Simulation summary

rhombohedral Zn15Sr2Li2 (space group R-3m, no. 166) by r²SCAN -> shear modulus 41 GPa, Young's modulus 103 GPa
Ruddlesden-Popper MnSr2O4 by r²SCAN -> shear modulus 85 GPa, Young's modulus 211 GPa
hexagonal Mo15Se19 (space group P6_3/m, no. 176) by r²SCAN -> shear modulus 18 GPa, Young's modulus 47 GPa
KFeF3 (space group Cmmm) by r2SCAN+U -> shear modulus 26 GPa, Young's modulus 69 GPa
rhombohedral Zr4LaSe8 (space group R-3m, no. 166) by r²SCAN -> shear modulus 31 GPa, Young's modulus 77 GPa
AcPt3 (space group Pm-3m) by r²SCAN -> shear modulus 41 GPa, Young's modulus 113 GPa
cubic ordered Zr0.75Ti0.25As (space group Pm-3m, no. 221) by r²SCAN -> shear modulus 69 GPa, Young's modulus 173 GPa
tetragonal GaNi4La2Si3 (space group P4mm, no. 99) by r²SCAN -> shear modulus 52 GPa, Young's modulus 136 GPa
hexagonal Hf2ScB6 (space group P6/mmm, no. 191) by r²SCAN -> shear modulus 244 GPa, Young's modulus 544 GPa
Mn7InN2 (space group P4/mmm) by r²SCAN -> shear modulus 71 GPa, Young's modulus 174 GPa
Gd3Rh2Tl3 (space group P-62m) by r²SCAN -> shear modulus 30 GPa, Young's modulus 81 GPa
α-Na2Si2O5 by r²SCAN -> shear modulus 28 GPa, Young's modulus 69 GPa [expt.: Na2Si2O5 (amorphous): shear modulus = 22.9 GPa, Young's modulus = 60.3 GPa]
GdIn (space group P4/mmm) by r²SCAN -> shear modulus 20 GPa, Young's modulus 54 GPa
tetragonal CuBaSi2O6 (space group I4_1/acd, no. 142) by r²SCAN -> shear modulus 35 GPa, Young's modulus 93 GPa
tetragonal Ti2BaAs2O (space group P4/mmm, no. 123) by r²SCAN -> shear modulus 41 GPa, Young's modulus 105 GPa
NaLi6Au5 (space group Immm) by r²SCAN -> shear modulus 13 GPa, Young's modulus 36 GPa